crystal & space group & functional & remark & formation enthalpy [eV per atom] \\
\hline
GaSiGe$_{2}$C$_{3}$N & #6 & DFT (PBEsol) & - & 0.00 \\
Ba$_{2}$Cu$_{2}$SO$_{3}$ & #69 & DFT (PBEsol) & - & -1.39 \\
ordered Sb$_{2}$S$_{1.5}$Se$_{0.5}$Te & #160 & rVV10 & - & -0.24 \\
In2BiSe2S2 & Imma & HSE06 hybrid DFT & doubtful: it includes the strain energy of another functional's geometry & -0.43 \\
ordered Ta$_{0.75}$Nb$_{0.25}$NiSi & #6 & DFT (PBEsol) & - & -0.77 \\
ordered MoS$_{0.5}$Se$_{1.5}$ & #31 & r2SCAN+rVV10 & - & -0.83 \\
CrCuAl & #129 & r2SCAN+rVV10 & - & -0.10 \\
Pb$_{2}$SnSeTe$_{2}$ & #156 & r2SCAN meta-GGA & - & -0.47 \\
Ba2NF & R-3m & DFT (PBEsol) & - & -1.81 \\
InBiS & #12 & r2SCAN+D3(BJ)+SOC & - & -0.45 \\
chromium aluminum carbide (Cr$_{2}$AlC) & #160 & PET-OMat-S (machine-learned potential) & - & -0.21 \\
Cd$_{2}$OSe & #122 & DFT-LDA & doubtful: it includes the strain energy of another functional's geometry & -0.80 \\
MnFePtAl$_{3}$ & #139 & DFT (PBEsol) & - & -0.52 \\
Zr$_{2}$TiMoSe$_{8}$ & #12 & OFR2 & doubtful: it includes the strain energy of another functional's geometry & -1.11 \\
CoNiSi2 & P21 & r2SCAN meta-GGA & - & -0.46 \\
YRhNiB2C & I-4m2 & HSE06 hybrid DFT & doubtful: it includes the strain energy of another functional's geometry & -0.68 \\